r²SCAN gives Mg$_{5}$RhCu$_{4}$ (space group P4/mmm) (remark: metallic, and in good metals electrons carry most of the heat) a B/G of 1.88, a longitudinal elastic wave velocity (v$_{l}$) of 5.23 km s⁻¹, a transverse speed of sound of 2.92 km s⁻¹, an average sound speed v$_{avg}$ of 3.25 km s⁻¹, a Debye temperature θ$_{D}$ of 391 K and a minimum lattice thermal conductivity κ$_{min}$ of 1.0 W m-1 K-1. r2SCAN+rVV10 gives Rb2SbBr5 (space group I4mm) a heat of formation of -1.35 eV per atom. r²SCAN gives TiMn3Ga2C2 (space group P3m1) an average QTAIM atomic volume of Ti of 9.6 Å³, an average QTAIM atomic volume of Mn of 9.9 Å³, an average QTAIM atomic volume of Ga of 17.5 Å³ and an average QTAIM atomic volume of C of 10.1 Å³. r²SCAN gives Ba$_{3}$La$_{2}$Ge$_{4}$ (space group P2$_{1}$/c) a formation energy relative to the convex hull of 0.0 meV/atom, a cohesive energy of 4.10 eV per atom and a crystallographic density D$_{x}$ of 5.57 g cm⁻³. r²SCAN gives ordered Hf$_{0.5}$Ti$_{0.5}$Pd$_{2}$ (space group C2/m) an imaginary part of the dielectric constant due to interband transitions at 0.5 eV of 30, an imaginary part of the dielectric constant due to interband transitions at 0.75 eV of 29, an imaginary part of the dielectric constant due to interband transitions at 1 eV of 25, an imaginary part of the dielectric constant due to interband transitions at 1.25 eV of 14, an imaginary part of the dielectric constant due to interband transitions at 1.5 eV of 11 and an imaginary part of the dielectric constant due to interband transitions at 2 eV of 15. r²SCAN predicts that Hf$_{4}$V$_{3}$Mn$_{5}$ (space group Amm2) has an intraband plasma frequency of 1.97 eV, an RMS Fermi velocity of 2.07 ×10⁵ m/s, a ρ$_{0λ}$ product of 28.2 ×10⁻¹⁶ Ω m², a lowest plasma frequency ω$_{p}$ of 1.87 eV, a maximum plasma energy ħω_p of 2.11 eV and a product of resistivity and electron mean free path along the most favourable axis of 23.9 ×10⁻¹⁶ Ω m². r²SCAN predicts that IrCu4Zn4 (space group I4/mmm) has a maximum ρλ over the transport axes of 13.6 ×10⁻¹⁶ Ω m². r2SCAN shifted to the HSE06 gap gives LiBaGaN$_{2}$ (space group C2/m) a long-wavelength refractive index of 2.47, an ε$_{∞}$ of 6.09, a refractive index at 589 nm of 2.73, a long-wavelength refractive-index anisotropy of 0.123, a 589 nm birefringence of 0.312 and a photon energy at which the direct absorption coefficient reaches 1 μm⁻¹ of 1.96 eV. r²SCAN predicts that Y$_{3}$Ni$_{8}$In (space group R3m) has a heat of formation of -0.36 eV per atom. r²SCAN gives V$_{2}$GaC (space group R3m) an intraband plasma frequency of 4.05 eV, an RMS Fermi velocity of 3.63 ×10⁵ m/s, a ρ$_{0λ}$ product of 12.2 ×10⁻¹⁶ Ω m², a lowest plasma frequency ω$_{p}$ of 2.14 eV, a maximum plasma energy ħω_p of 4.73 eV and a product of resistivity and electron mean free path along the most favourable axis of 9.22 ×10⁻¹⁶ Ω m². r2SCAN+rVV10 predicts that Ag$_{2}$CdSBr$_{2}$ (space group Cmc2$_{1}$) has a hole effective mass along the a axis of 0.64 m_e, a hole effective mass along b of 3.1 m_e and a m$_{h}$* (∥ c) of 4.0 m_e. r2SCAN+rVV10 gives ordered SnTe$_{0.25}$Se$_{0.5}$S$_{0.25}$ (space group P2/m) a bulk modulus of 54 GPa. r²SCAN gives LaAg(SO$_{4}$)$_{2}$ (space group P-3m1) an energy separation between the two highest valence bands of 0.00 eV. r2SCAN+rVV10 predicts that RbAgH$_{2}$Cl$_{4}$ (space group I222) has an energy separation between the two highest valence bands of 0.52 eV. HSE06 gives cubic potassium aluminate a calculated energy band gap of 4.56 eV. r²SCAN predicts that Fr$_{3}$LaNb$_{2}$O$_{8}$ (space group P-3m1) has a La 5d orbital occupancy per atom of 1.1, a normalized first moment of the occupied La 5d projected density of states about the VBM of -1.99 eV, a La 4f orbital occupancy per atom of 0.2, a normalized first moment of the occupied La 4f projected density of states about the VBM of -1.10 eV, a Nb 4d orbital occupancy per atom of 2.8 and a normalized first moment of the occupied Nb 4d projected density of states about the VBM of -2.27 eV.